Calculated properties

| Formula | Case | Theory | Remark | out-of-plane electric field Ez inside the film (negative if antiparallel to P) [MV/cm] |
|---|---|---|---|---|
| ferroelectric o-phase (Pca21) ZrO2 (111) layer between two grounded Mo-terminated MoN (0001) contacts | MFM stack with abrupt interfaces, single-domain FE of 6 cation layers, NiAs-type MoN strained to the FE lattice, P counted from nonpolar cubic fluorite | RPBE on r²SCAN+rVV10 geometries | not checked against measurements; the film became distorted at an interface | -1.3 |